Calculated properties

compound, symmetry, system, method, remark, result
am-InGaZnO₄, -, "O atom (bonded to 2 Ga and 2 Zn; 3.87 Å from the defect) at an O vacancy (charge 0; the missing O was bonded to 2 Ga and 1 Zn; nearest metals Ga at 1.6 Å, Zn at 1.6 Å, Ga at 1.7 Å, Zn at 3.1 Å and In at 3.3 Å)", LAK on r²SCAN geometries, such values missed their lab check; a learned potential made the glass, NQCC C_Q for ¹⁷O -1.51 MHz
CH2CCHC(CH2)O adsorbed on Mo(110), -, -, optB88-vdW//rev-vdW-DF2, the same calculation in rev-vdW-DF2 missed its lab check, "formation energy E_f with respect to gaseous CH₄, H₂O and H₂ 3.00 eV"
titanium trialuminide, No. 139, Cu substituting for Ti, r2SCAN, -, Cu Bader charge -0.69 e; magnetic moment on the Cu atom 0.0 μB; relaxation volume ΔV_rel -2.8 Å³; closest Cu-Al contact 2.64 Å
amorphous SiO2 with 4.1 OH per nm², -, "reaction O-[C3H9Si]* + MoO2Br2 → O-MoO2Br* + [C3H9Si]Br at a full inhibitor layer of (dimethylamino)trimethylsilane (bound by SiMe3(NMe2) + H* → SiC3H9* + C2H7N; 2.8 per nm²), less one molecule per cell,, 1.45 nm² cell", ωB97M-V//r²SCAN+rVV10, not checked against measurements; one patch of a glass that a learned potential made; the slab has a lower form, "energy of the transition state with respect to the separated reactants 0.93 eV; activation energy from the adsorbed state 1.50 eV; reaction energy from the separated reactants to the adsorbed products -0.39 eV; ΔE, separated reactants → separated products 0.32 eV"
Co at the Ru(0001)/β-Si₃N₄(0001) coincidence interface, -, "one solute atom per 1.58 nm², matched at 25:3 surface cells, rotated by 30°, Si3N4 strained by 2.6% and 2.6%", r2SCAN, "this method missed its lab check; an idealized interface, with no sites tried inside the Si3N4; includes a transfer of charge that parted faces wouldn't have", "change in ideal work of separation per segregant atom, Rice-Wang thermodynamic model, segregant on the Si₃N₄ fracture surface (negative if embrittling) 0.51 eV; shift in the work of separation per unit interface area due to segregation, for cleavage leaving the solute on Si₃N₄ 0.05 J/m²"
InGaZnO4 (R3m) with Ta on 25% of the Zn sites (3.1×10²¹ cm⁻³), -, "crystal with Ga and Zn in separate layers, periodic array of neutral dopants, at the undoped r2SCAN lattice, site symmetry m, no spin-orbit coupling", HSE06 on r²SCAN geometries, "this method missed its lab check; another form is close in energy, and other methods may prefer it", absorption-edge blueshift of the pristine host in the rigid-band approximation (RBA) at equivalent electron doping 2.753 eV; optical effective mass of the undoped host in the rigid-band approximation at the same electron concentration 0.764 m_0; bare plasma energy for the same number of electrons in the rigid bands of the undoped host 3.33 eV
a free-standing (101) film of 8 cation layers cut from polar orthorhombic (Pca21) Hf0.5Zr0.5O2, -, "polar axis c, Hf and Zr in alternate planes, with 2 H2O taken up on each face and 1 × (H⁺ taken off on the positive face and H⁺ added on the negative face) per 37 Å² cell", r²SCAN+rVV10, not checked against measurements, "γ_surf (mean of both faces, relative to the crystal and free H2O at 0 K) 0.35 J/m²; E_form from bulk monoclinic P21/c and free molecular H₂O at 0 K 139.4 meV per cation; bulk energy difference ΔE, parent phase minus monoclinic (P21/c) phase 38.7 meV per cation; cumulative H₂O adsorption energy per cell on the initially bare film (negative if energetically favoured) -8.527 eV"
SiHCH₃* → CH₃* + SiH* on the Si-terminated ZrSi₂(021) surface (c < a < b), -, -, harmonic transition-state theory on rev-vdW-DF2, this method missed its lab check on barriers, "log10 of the forward rate constant in s⁻¹ at 200 °C -2.9; log10 of the forward rate constant in s⁻¹ at 300 °C -0.2; log10 of the forward rate constant in s⁻¹ at 400 °C 1.7; log10(k_rev/s⁻¹) at 300 °C, per site at unit coverages -3.8"
the gas-phase dissociation SiMe(NHMe) → SiMe + NHMe, -, -, B2GP-PLYP-D3(BJ)//ωB97X-D3(BJ), not checked against measurements, bond dissociation energy (BDE) at 0 K 4.28 eV
m-zirconium(IV) oxide, -, "O vacancy paired with a Zr vacancy, charge -1, spin 1/2, on the O site with 3 Zr at a mean 2.09 Å, about C1 symmetry, nucleus: Zr with 7 O at 2.05 to 2.27 Å, 4.63 Å from the atom with the most spin", PBEsol on HSE06 geometries, this charge is never the stable one; the isotropic part is numerically unsure by about 3 MHz; the isotropic part lacks core polarization, ⁹¹Zr isotropic hyperfine coupling constant -1.67 MHz
the reaction Ti(NH3)F* → Ti(NH2)F* + H* on N/Ti-terminated TiN(100), -, -, optB88-vdW//rev-vdW-DF2, this method puts whole depositions too far uphill, "surface reaction energy ΔE, each adsorbate in its own cell -0.93 eV"
gaseous Sn(iPr)(NMe2)2, -, name: bis(dimethylamido)(isopropyl)tin, B2GP-PLYP-D3(BJ)//ωB97X-D3(BJ), not checked against measurements; spin-contaminated, vertical IE 6.60 eV
CH₃NC(CH₃)NC* dissociation to CH₂NC(CH₃)NC* + H* on the CoSi(100) surface exposing both Co and Si, -, -, optB88-vdW//rev-vdW-DF2, the same calculation in rev-vdW-DF2 missed its lab check, forward activation barrier from the adsorbed reactant 0.77 eV
clean (010) surface of β-Ga₂O₃, -, "C atom (in C2H3O2; bonded to 2 O and C) of reacted acetic acid (split into C2H3O2 (on Ga) and H (on O)), coverage 0.73 per nm²", r²SCAN+rVV10, "the surface is metastable, as it has a lower form; other products may be lower", d_min(C–O) 1.26 Å; longest C-O bond distance 1.28 Å; d(C–C) 1.49 Å; height h above the top non-H atom of the adsorbate-free slab 2.2 Å
tetragonal lead(II) titanate, No. 99, As substituting for Pb, DD-RSH-CAM, a lower state may be missing; a further charge may be stable; this method missed its lab check, maximum stable charge state 1 e
beta-trisilicon tetranitride, No. 176, "Ga substituting for Si, charge 0, spin 1/2, about Cs symmetry, nucleus: Si with 4 N at 1.68 to 1.76 Å, 3.48 Å from the atom with the most spin, mean of 2 alike", DD-PBE0 on HSE06 geometries, the isotropic part lacks core polarization, ²⁹Si isotropic hyperfine coupling constant 4.61 MHz; b(²⁹Si) (A∥ = a + 2b) -0.37 MHz
"a-Si₂N₂O with NH₂, OH and NH surface densities of 1.7, 3.4 and 3.4 nm⁻²", -, "reaction O-H* + MoF6 → O-MoF5* + HF, 1.18 nm² cell", HSE06-D3(BJ)//r²SCAN+rVV10, r2SCAN+rVV10 missed its lab check on barriers; includes a surface proton's move; its edge-sharing tetrahedra may be unusually reactive; one patch of a glass that a learned potential made; the slab has a lower form, activation energy from the adsorbed state 0.86 eV
zinc monoxide, -, "Cu substituting for Zn paired with F substituting for O, charge +1, spin 1/2, about Cs symmetry, nucleus: Cu with 3 O at 1.87 to 1.90 Å, part of the defect and with the most spin", DD-PBE0 on HSE06 geometries, not checked against measurements, nuclear quadrupole coupling constant e²qQ/h of ⁶³Cu 66.3 MHz
gas-phase reaction MoH2Cp2 + Si(OH)(NH2)3 → MoH(OSi(NH2)3)Cp2 + H2, -, second reactant: a molecular model of a silanol on nitride; surface modeled: silicon nitride, transition-state theory with Eckart tunneling on PW6B95-D3(BJ)//ωB97X-D3(BJ), not checked against measurements, log10 of the bimolecular rate constant in cm³/(molecule·s) at 100 °C (high-pressure limit) -41.9; log10 of the bimolecular rate constant in cm³/(molecule·s) at 200 °C (high-pressure limit) -36.4; log10 of the bimolecular rate constant in cm³/(molecule·s) at 300 °C (high-pressure limit) -32.7; log10 of the bimolecular rate constant in cm³/(molecule·s) at 400 °C (high-pressure limit) -30.1
θ-aluminum(III) oxide, -, "N substituting for O paired with an Al vacancy, in its lowest form at each charge", r2SCAN, the supercell may bias an open shell's anisotropy; not checked against measurements, "lowest of the three principal elastic dipole components, charge -2, Fermi level pinned to the VBM (positive = lattice dilation) -13.5 eV; intermediate principal value of the elastic dipole tensor (positive = expansive) for charge state -2, Fermi level at the VBM 3.3 eV; highest principal component of the elastic dipole tensor, P_max (charge state -2, Fermi level at the valence band maximum, positive for expansion of the host) 8.3 eV"
clean Ge(100)-p(2×2) with buckled dimers, -, "reaction GeH4 → GeH3* + H*, 1.28 nm² cell", rev-vdW-DF2//r²SCAN+rVV10, not checked against measurements, reaction energy from the separated reactants to the adsorbed products -1.13 eV
baddeleyite-type hafnium(IV) oxide, -, "Ti substituting for Hf paired with a N interstitial defect, charge +3, C1 symmetry, local vibrational mode: the highest of 2", RPBE at r²SCAN's lattice, "its lab check passed, but had no case like this; the structure may be metastable in r2SCAN", vibrational wavenumber in the harmonic approximation using a cell with 96 sites 967 cm^-1
"calcium- and zirconium-codoped wurtzite GaN, with 8.33% and 8.33% of cation sites occupied, respectively", -, "(0001) film at +2% biaxial strain, one quasi-random Ga40Ca4Zr4N48 cell", LDA, the same calculation in r2SCAN+rVV10 missed its lab check, electronic dielectric constant in the basal plane 6.26; out-of-plane optical dielectric constant (parallel to c) 6.35
a-SiO₂ between two Ru(0001) contacts (1.1 extra O/nm²), -, mean line of the regular Ru atoms inside the electrode in a stack, PBEsol ΔSCF on r²SCAN geometries, one small model of the interface, "ΔEB(Ru 3d) relative to RuO₄ vapor (solid referred to the Fermi level, vapor to the vacuum level) -14.59 eV"
a-Ta₂O₅ slab with 4.7 surface OH per nm², -, "reaction [C5H7O2]* + HfCl4 → Cl* + [C5H7O2]HfCl3* at a full inhibitor layer of acetylacetone (enol) (bound by Hacac + OH* → C5H7O2* + H2O; 3.1 per nm²), less one molecule per cell,, 1.27 nm² cell, gas at 10 Pa", transition-state theory on r²SCAN+rVV10, "not checked against measurements; a higher saddle may lie on the way; from a constrained structure, not a true saddle; one patch of a glass that a learned potential made; the slab has a lower form; with estimated vibrations", "lg(A/s⁻¹) for the forward reaction of the adsorbed reactant, T = 250 °C 13.1; decadic logarithm of the rate coefficient in s⁻¹ for reaction out of the adsorbed state at 250 °C -3.0"
one Mo atom on free-standing monolayer h-BN with a six-atom hole (one ring) whose 6 rim atoms each carry one H, -, at the transition state for passing through, r²SCAN+rVV10, the top is a crossing of two electronic states, absolute out-of-plane displacement from the sheet mid-plane 0.73 Å; net Bader charge of Mo 0.73 e; m_Hirshfeld(Mo) 1.89 μB; N↑ − N↓ 2 μB; shortest molybdenum–hydrogen distance 1.71 Å; shortest molybdenum–boron distance 2.20 Å
gas-phase dissociative electron attachment e⁻ + InCl(OiPr) → InCl + OiPr⁻, -, -, ωB97M-V//ωB97X-D3(BJ), not checked against measurements, thermochemical threshold Eth(0 K) -0.61 eV
ScAl₇N₈, No. 8, "B interstitial defect, an ordered alloy", r²SCAN with HSE06 band edges, a lower state may be missing; a further charge may be stable, maximum stable charge state 3 e
GaN (P63mc) with Zn on 2.08% of the Ga sites (9.2×10²⁰ cm⁻³), -, "periodic array of neutral dopants, at the undoped r2SCAN lattice, no spin-orbit coupling", TASK on r²SCAN geometries, not checked against measurements, calculated bandgap of the undoped material 2.980 eV
N on O's site in amorphous Ga-Zn oxide (Ga:Zn = 1:5), -, "at an O site originally bonded to Zn at 1.93 Å, Zn at 1.95 Å, Zn at 1.95 Å, Zn at 2.02 Å, Fermi level at the conduction band minimum, against ½N2 and ½O2", DD-PBE0, "a learned potential made the glass; not checked against measurements, and a related check on crystals missed; one site in one model", charged-state formation energy (q = +1) 6.76 eV; charged-state formation energy (q = -1) 3.17 eV
"Si(100)-2×1:H, with a single H on every dimer atom", -, "reaction Si-H* + Ru(EtCp)2 → Si-Ru(EtCp)* + EtCpH (Ru(EtCp)2 = bis(ethylcyclopentadienyl)ruthenium) at a full inhibitor layer of butylphosphonic acid (bound by BuPO3H2 + H* → PC4H10O3* + H2; 5.1 per nm²), 1.18 nm² cell, gas at 10 Pa", transition-state theory on r²SCAN+rVV10, "not checked against measurements; a surface atom is drawn up, over an unknown barrier; from a constrained structure, not a true saddle; its electronic state is in doubt; other bonds change too; with estimated vibrations", "Arrhenius activation energy of the surface reaction starting from the adsorbed state at 250 °C 6.31 eV; lg(A/s⁻¹) for the forward reaction of the adsorbed reactant, T = 250 °C 11.4; decadic logarithm of the rate coefficient in s⁻¹ for reaction out of the adsorbed state at 250 °C -49.4; decadic logarithm of the reaction probability per incident molecule at 250 °C -62.8"
a-InZnO (In:Zn = 5:1), -, "O atom (bonded to 4 In at 2.09 to 2.21 Å), defect-free, quenched sample 2", r2SCAN, such values missed their lab check; a learned potential made the glass, NQCC C_Q for ¹⁷O 2.31 MHz; EFG tensor asymmetry 0.29